DFT results

r2SCAN+U and HSE06 predicts that Hf1 O6 V2 (space group Cm, #8) (remark: signs depend on the cell's orientation) has a piezoelectric charge constant (d11) of -2.2 pC/N, a piezoelectric charge constant (d12) of 2.1 pC/N, a piezoelectric charge constant (d13) of 1.6 pC/N, a piezoelectric charge constant (d15) of 8.5 pC/N, a piezoelectric charge constant (d24) of 12.5 pC/N and a piezoelectric charge constant (d26) of 8.4 pC/N.
r2SCAN+rVV10 and r2SCAN predicts that sulvanite Cu₃NbTe₄ (space group P-43m, #215) (remark: signs depend on the cell's orientation) has a piezoelectric charge constant (d14) of -3.9 pC/N.
r2SCAN+rVV10 and r2SCAN gives AgMg2InTe4 (space group I-42m) (remark: signs depend on the cell's orientation) a piezoelectric charge constant (d14) of 6.0 pC/N and a piezoelectric charge constant (d36) of 6.6 pC/N.
r2SCAN+rVV10 and r2SCAN predicts that Ga1 In1 S1 Te3 Zn1 (space group P1, #1) (remark: signs depend on the cell's orientation) has a piezoelectric charge constant (d21) of -1.4 pC/N, a piezoelectric charge constant (d22) of 2.0 pC/N, a piezoelectric charge constant (d23) of 0.0 pC/N, a piezoelectric charge constant (d24) of 3.5 pC/N, a piezoelectric charge constant (d25) of 4.4 pC/N and a piezoelectric charge constant (d26) of 0.0 pC/N.
r2SCAN+rVV10 and r2SCAN gives MgGeSb2 (space group I-42d) (remark: signs depend on the cell's orientation) a piezoelectric charge constant (d14) of 1.7 pC/N and a piezoelectric charge constant (d36) of -0.9 pC/N.
r2SCAN+rVV10 and r2SCAN gives ordered InAs₀.₇₅P₀.₂₅ (space group Pmm2, #25) (remark: signs depend on the cell's orientation) a piezoelectric charge constant (d15) of -1.4 pC/N, a piezoelectric charge constant (d24) of 1.4 pC/N, a piezoelectric charge constant (d31) of -0.7 pC/N, a piezoelectric charge constant (d32) of 0.7 pC/N and a piezoelectric charge constant (d33) of -0.1 pC/N.
r2SCAN meta-GGA predicts that MgZrNi2Bi2 (space group I-42d) (remark: signs depend on the cell's orientation) has a piezoelectric charge constant (d14) of 0.4 pC/N and a piezoelectric charge constant (d36) of 2.0 pC/N.
r2SCAN meta-GGA predicts that half-Heusler TiPtGe (space group F-43m, #216) (remark: signs depend on the cell's orientation) has a piezoelectric charge constant (d14) of 0.0 pC/N.